Computed values

We ran rVV10 on ZnIr4Co (P4/mmm) and found that its lowest q = 0 optical phonon frequency ν_opt (minus sign if imaginary) is 58.94 cm⁻¹.

We ran PET-MAD-S 1.6 (machine-learned potential) on Cu3TlSe2 (C2/m) (-1.5% isotropic strain within the (001) plane) and found that its mean atomic volume is 19 Å³ per atom.

We ran GFN1-xTB (tight binding) on Al2Ga5N7 (Imm2) (48% unlike-species pairs, Imm2 ordering) and found that its E − E(Imm2 order, 29% unlike pairs) is -11.94 meV per atom.

We ran DFT (LDA) on C10H8BrN3O2 (P2_1/m) (remark: doubtful: it includes the strain energy of another functional's geometry) and found that its formation energy is -0.1 eV per atom.

We ran DFT (r2SCAN) on Ni7Ir (Fm-3m) (+1.5% [001] uniaxial strain) and found that its electronic DOS in a window of about ±0.2 eV centered on the Fermi energy is 1.250 states/eV per atom, its spin polarisation near the Fermi level is -69.46 % and its max. atomic spin moment ms is 0.885 μ_B.

We ran PBEsol+DMFT on Al3Fe2RhHf3 (P-62m) and found that its highest long-lived on-site d-electron moment in the paramagnetic (PM) phase is 0.332 μ_B, its maximum equal-time d-shell moment is 1.776 μ_B and its quasiparticle mass renormalization is 1.235.

When ZnCdTe2 (Pna2_1) is calculated with PET-MAD-S 1.6 (machine-learned potential), the mean atomic volume is 32 Å³ per atom.

When Ag2La2CaSrSe6 (Pm) is calculated with DFT (r2SCAN), the effective mass of electrons is 0.49 m_0.

We ran r²SCAN0 on ScLiK2Br6 (I4/m) and found that its computed direct gap Eg,dir is 5.609 eV.

We ran DFT (r2SCAN) on Tl4Hg2SeS (P2/m) and found that its formation energy is -0.3 eV per atom.

When Pb2Pd2Y (I4/mmm) is calculated with DFT (r2SCAN), the D_calc is 9.980 g/cc, the ⟨dNN⟩ is 2.858 angstrom, the a-axis length is 4.671 angstrom, the unit-cell parameter c is 10.92 angstrom and the Pb-site bond length averaged over the 5 nearest neighbours is 2.711 angstrom.

We ran MEAM (force field) on FeCo7 (Fm-3m) (-2% biaxial strain in the (001) plane) and found that its E_strained − E_unstrained is 7.285 meV per atom and its average in-plane stress (tensile positive) is -5.330 GPa.

When RhLiS2 (R-3m) is calculated with DFT-PBEsol, the mean atomic volume is 15 Å³ per atom.

When Ni5Fe3 (R-3m) (+1.6% isotropic strain within the (0001) plane) is calculated with mBEEF, the electronic DOS in a window of about ±0.2 eV centered on the Fermi energy is 0.874 states/eV per atom, the spin polarisation near the Fermi level is -68.38 % and the max. atomic spin moment ms is 2.850 μ_B.

When K6Na6BiP3 (Cm) is calculated with DFT (r2SCAN), the mean atomic volume is 31 Å³ per atom.

When CoCsC4O4 (I-4) is calculated with DD-r²SCANH, the computed direct gap Eg,dir is 6.964 eV.

When SbS2 (C2/m) is calculated with PBE0, the computed band gap is 2.1 eV.

We ran MS-PBEl on Ir2Mo3Nb4 (P-3m1) and found that its electronic DOS in a window of about ±0.2 eV centered on the Fermi energy is 0.865 states/eV per atom.

When SnZn8Sr4GeSi6 (I-42m) (at p = 7.5 GPa) is calculated with DFT (r2SCAN), the volume change is -8.637 %.

We ran rVV10 on MoPt2S6 (C2/m) and found that its electronic DOS in a window of about ±0.2 eV centered on the Fermi energy is 0.272 states/eV per atom, its spin polarisation near the Fermi level is 68.94 % and its max. atomic spin moment ms is 1.279 μ_B.

When Ta2Ru4CuNi (P4/mmm) is calculated with DFT-PBEsol, the mean atomic volume is 14 Å³ per atom.

When AlAgPtRu (F-43m) is calculated with DFT (r2SCAN) (remark: doubtful), the mean atomic volume is 15 Å³ per atom.

We ran PET-OMat-S+D3(BJ) (machine-learned potential) on AgScSeTe (R3m) and found that its formation energy is -0.8 eV per atom.

We ran DFT (r2SCAN) on AlGa3N3As (Pm) and found that its formation energy is -0.5 eV per atom.

We ran DFT-PBEsol on B2SbAs (P3m1) and found that its mean atomic volume is 16 Å³ per atom.

When Y8C2BiP3 (Amm2) is calculated with DFT-PBEsol, the electronic DOS in a window of about ±0.4 eV centered on the Fermi energy is 0.666 states/eV per atom.

We ran DFT (LDA) on Cr2OSBr2 (Pmmn) (at p = 1.5 GPa) and found that its magnetization M is 1.0 Bohr magnetons per atom.

We ran HSEsol on Rh2IrSc (P4/mmm) and found that its computed band gap is 0.0 eV.

We ran DFT (r2SCAN) on Al3NiRu2 (P4/mmm) and found that its reflectivity R(λ = 589 nm) is 43.25 %, its n(589 nm) is 2.248, its extinction coefficient κ (λ = 589 nm) is 2.301, its n(193 nm) is 2.261 and its extinction coefficient κ (λ = 193 nm) is 1.547.

When Al2FeLa3O9 (Cmmm) (+1.6% [010] uniaxial strain) is calculated with DFT (r2SCAN), the computed band gap is 0.3 eV.

When Pt3MnO8 (R-3m) is calculated with BEEF-vdW, the max. atomic spin moment ms is 2.912 μ_B and the median energy of optical excitations is 4.055 eV.

When Pd2Ge3 (P6_3/mmc) is calculated with DFT (r2SCAN), the D_calc is 8.134 g/cc, the ⟨dNN⟩ is 2.563 angstrom, the a-axis length is 4.010 angstrom, the unit-cell parameter c is 12.63 angstrom and the mean distance between the Ge site and its first-shell neighbors is 2.812 angstrom.